DFT results

formula  symmetry  case  functional  remark  result
HfO2, tetragonal, S.G. P42/nmc, 12.5% of cation sites occupied by Ti  -  stress-free, Hf28Ti4O64 SQS supercell, one configuration  r²SCAN+rVV10  the tetragonal cell is distorted, and is tetragonal only on average; the cell is held, and may deform if free; the atoms moved further after the cell was relaxed, which leaves some stress  Z*(Ti), mean 5.24 e; Z*(Hf), mean 5.29 e; Z*(O), mean -2.64 e
B2 RuSc  -  monocrystalline with (111) top facet, current flow along [10-1], zero surface specularity  r²SCAN + a Boltzmann size-effect model  not checked against measurements; its bulk resistivity comes from a calculation that missed its lab check  resistivity at 295 K for a film thickness of 5 nm 15.8 uOhm cm; resistivity at 295 K for a film thickness of 10 nm 11.3 uOhm cm; resistivity at 295 K for a film thickness of 20 nm 8.86 uOhm cm
free-standing (111) slab of polar orthorhombic (Pca21) HfO2 with 5 cation layers  -  polar axis ∥ c, 1 O_ads (peroxide)/45 Å² on each face  r²SCAN+rVV10  not checked against measurements; the k-mesh can miss a band edge  surface ionization energy at the positive end of the polarization 4.49 eV; IP (P⁻ surface) 7.00 eV; depth of the conduction band minimum below the vacuum level of the positive polar face 2.93 eV; electron affinity (negative polarization face) 5.44 eV; calculated VBM–CBM gap (counting any surface states) 1.56 eV
dissociation of Ta((CH3)3CN)* into Ta* and (CH3)3CN* on Al-terminated Al3Ta(110)  -  -  harmonic transition-state theory on r²SCAN+rVV10//rev-vdW-DF2  the same calculation in rev-vdW-DF2 missed its lab check on barriers; the saddle has no imaginary mode on a rigid slab; a much lower path may exist; an earlier saddle may be higher  log10 of the rate constant of the forward reaction in s⁻¹ at 200 °C -4.2; log10 of the rate constant of the forward reaction in s⁻¹ at 300 °C -1.5; log10 of the rate constant of the forward reaction in s⁻¹ at 400 °C 0.4; base-10 logarithm of the per-site reverse rate constant in s⁻¹ at 300 °C and unit coverages 6.2
HI adsorbed on the N termination of epsilon-TaN(10-11)  -  -  optB88-vdW//rev-vdW-DF2  the same calculation in rev-vdW-DF2 missed its lab check; some starts fell apart, so it may be short-lived  adsorption energy E_ads (negative = bound) -1.15 eV
gas-phase reaction SnEt2 → SnEt + Et  -  -  a collision-limit estimate on CCSD(T)//PBE0-D3(BJ)  not checked against measurements  log10(k∞,max/s⁻¹) at 200 °C -3.9; log10(k∞,max/s⁻¹) at 300 °C 0.2; log10(k∞,max/s⁻¹) at 400 °C 3.1
Si(001)-(2×1) with spectator H adatoms and a single Sb atom buried directly below the reaction site  -  reaction B2H6(g) → BH3* + BH3(g) (dissociative adsorption) at the two atoms of one dimer (bare Si and bare Si), cell cross-section 2.36 nm² parallel to the surface  r²SCAN+rVV10  this method missed its lab check on barriers; the products lie above the transition state; the saddle covers only part of the step  forward reaction barrier from the adsorbed state 0.82 eV; transition-state energy relative to the separated reactants 0.60 eV; Ea,overall incl. desorption (largest energy increase from any state to a later one) 1.13 eV
AlN:Sc (20.8 cat%), layered hexagonal structure with the layers fixed flat  -  stress-free, Al38Sc10N48 SQS supercell, one configuration  r²SCAN+rVV10  -  CN_eff(Al) 4.6; mean bond length at Al sites 1.965 Å; CN_eff(Sc) 4.9; mean bond length at Sc sites 2.094 Å; CN_eff(N) 4.6; mean bond length at N sites 1.987 Å
polar-face SiO2/4H-SiC interface model 3  -  O atom (bonded to 2 Si at 1.59 to 1.60 Å with an angle of 162°; 3.4 Å from the defect's centre; 1.9 Å into the amorphous SiO2 from the interface at the C face (000-1) of 4H-SiC) at a C dangling bond (backed by three Si) with added F (charge 0; at the interface at the C face (000-1) of 4H-SiC) in a stack  PBEsol ΔSCF on HSE06 geometries  atoms' shifts narrowly missed their lab check; one small model of the interface  O 1s core-level shift with respect to the mean binding energy in the interior of a-SiO2 without the defect -0.31 eV; initial-state contribution to the O 1s core-level shift relative to the mean line position inside defect-free amorphous SiO2 -0.08 eV; ΔBE(O 1s), final-state component, w.r.t. avg. BE inside defect-free a-SiO2 -0.23 eV
In-Ga-O in the amorphous phase (In:Ga at. ratio 1:1)  -  In atom (bonded to 6 O; 2.76 Å from the defect) at interstitial H (charge +1; as a hydroxyl; nearest metals Ga at 2.4 Å, In at 2.7 Å, In at 2.8 Å, Ga at 3.1 Å and Ga at 3.3 Å)  DFT-r2SCAN  not checked against measurements; a learned potential made the glass; without the cell's charged background, about 0.2 eV higher per unit of positive charge; with the core hole its sign may differ  In 1s BE shift (initial state only) vs. mean In BE of the defect-free film -0.24 eV; In 1s BE shift (initial state only, same atom, defective minus pristine) -0.08 eV
α-Al2O3  R-3c  C on Al's site, charge +1, C relaxed off the site, no free-carrier scattering, 1e20 defects/cm³, averaged over directions  PBEsol (partly with r²SCAN force constants) + T-matrix and Boltzmann transport  the same calculation in r2SCAN missed its lab check on dopants that give free carriers; the defect's scattering is probably a little low  relative decrease in lattice thermal conductivity κL at 300 K 23 %; 1/κ_defective − 1/κ_pristine at 300 K 8.2 m K/kW
HfO2/SiO2 on s-Si0.75Ge0.25(001) (pseudomorphic to Si)  -  mean line of the regular O atoms inside the amorphous HfO2 in a stack  HSE06 ΔSCF  one small model of the interface; the alloy is an ordered stand-in; includes this model's interface dipole  O 1s binding energy shift with respect to the average peak position within the amorphous SiO2 on the upper surface of the channel -1.34 eV
reaction [CrO2F2(OH)]⁻ + HF ⇌ [CrO2F3]⁻ + H2O in aqueous solution  -  -  ωB97M-V/C-PCM//B3LYP-D4 with no outer waters  not checked against measurements, and ωB97M-V/SMD's mean absolute error on binding constants is 8.1 log units  logarithm of the equilibrium constant (log_10 K) at 25 °C 5.2
layered hexagonal (held flat) Al0.75Sc0.25N with La on 16.7% of the cation sites  -  clamped to the wurtzite phase's (0001) plane at +1% biaxial strain, one quasi-random Al28Sc12La8N48 cell  DFT-PBEsol  the same calculation in HSE06 missed its lab check  calculated VBM–CBM gap (counting any defect levels) 1.30 eV
rock-salt YSe  Fm-3m  r2SCAN-relaxed structure  HSE06 + Boltzmann transport with a constant mean free path  not checked against measurements; the lattice has imaginary phonons at 295 K in one or more functionals  [ρ(B) − ρ(0)]/ρ(0) (orbital, B ⊥ J, mean of three axes, Bλ = 100 T nm) 0.65 %; [ρ(B) − ρ(0)]/ρ(0) (orbital, B ⊥ J, mean of three axes, Bλ = 1000 T nm) 12 %; orbital magnetoresistance with field parallel to current (average of three axes, B times mean free path = 100 T nm) 0.30 %; orbital magnetoresistance with field parallel to current (average of three axes, B times mean free path = 1000 T nm) 2.4 %
α-Si3N4  -  gold-for-silicon substitution (Au_Si), at the 6c position, 4 × N at ⟨d⟩ = 1.74 Å  DFT-HSE06  the carriers may be the host's own; a charge may not be stable  q_max (stable charge states) 3 e
gas-phase dipolar dissociation e⁻ + Ir(C2H4)2 → Ir(C2H4)⁻ + C2H4⁺ + e⁻  -  -  PBE0-D3(BJ)//ωB97X-D3(BJ)  not checked against measurements; a ground state's spin is unsure  thermodynamic energy threshold E_thr at 0 K 11.93 eV
AlN  -  platinum-for-aluminum substitution (Pt_Al), lowest-energy structure taken separately for each charge  DD-r²SCAN  not checked against measurements  minimum principal component of the elastic dipole tensor for q = 0 (positive = expansive) 9.8 eV; P2 (q = 0), elastic dipole tensor eigenvalue with P1 ≤ P2 ≤ P3 (positive for expansion) 9.8 eV; largest principal value of the elastic dipole tensor in charge state 0 (positive for lattice expansion) 12.0 eV
elementary step Ti(CH3CH(CH2)CH3)Br3* → Ti(CH3C(CH2)CH3)Br3* + H* over Al3Ti(110) with Al termination  -  -  rev-vdW-DF2  this method missed its lab check; further bonds break past the saddle  reaction barrier measured from the adsorbed reactant 0.78 eV
gas-phase reaction GeCl3(OEt) → GeCl3 + OEt  -  -  a collision-limit estimate on PBE0-D3(BJ)  not checked against measurements  log10(k∞,max/s⁻¹) at 200 °C -16.8; log10(k∞,max/s⁻¹) at 300 °C -10.3; log10(k∞,max/s⁻¹) at 400 °C -5.8
wurtzite AlN doped with 8.33% Gd on the cation sites  -  (0001) film under -3% biaxial strain, one quasirandom Al44Gd4N48 supercell, lowest of the unconstrained polarization-reversal paths found, 48 f.u. reversed  HSE06 on r²SCAN+rVV10 geometries  not checked against measurements  polarization switching barrier 69.5 meV per formula unit
C54 TiSi2(001)/F/C54 TiSi2(001) stack with an interfacial F coverage of 11.9 atoms/nm²  -  bottom layer first, close-packed atomic rows parallel, lattice parameters ordered a < b < c  DFT-r2SCAN  an idealized interface; a lower structure may exist  mean Bader partial charge of F in the interlayer -0.84 e; d_min(F-Si) 1.62 Å; d_min(F-Ti) 1.99 Å
bare Mo(110) surface  -  C atom (bonded to H and 2 C, and to 3 Mo of the surface; one of 2 alike) of intact adsorbed RuCp2, θ = 0.89 nm⁻²  RPBE ΔSCF on r²SCAN+rVV10 geometries  not checked against measurements; partly dissociated, with a bond stretched by over 18%  vacuum-referenced C 1s binding-energy shift (work function of the adsorbate-free surface added) vs. C bonded to H, 2 C and Ru in gas-phase bis(cyclopentadienyl)ruthenium -0.94 eV
aqueous cleavage of the Si-P bond of SiH2(OH)-PH2 (a cluster model of phosphorus-doped silicon) by HF  -  extra explicit waters: 3, etchant: 1 M, mechanism: associative  PBE0-D3(BJ)/SMD//B3LYP-D4  this method missed its lab check  activation free energy at 25 °C (largest rise from the reactants or any earlier minimum) 54.2 kJ mol⁻¹; log10(k_Eyring/s⁻¹) per bond at 25 °C with 1 mol/L etchant 3.3